Calculated properties

Compound, Symmetry, Case, Method, net μ_spin per cell [Bohr magnetons], Maximum site-projected spin moment [Bohr magnetons]
MgZnSe2, Pmc21, "As substituting for Se (site 2 of 2), 1 in 16", DFT-r2SCAN, 1, 0.364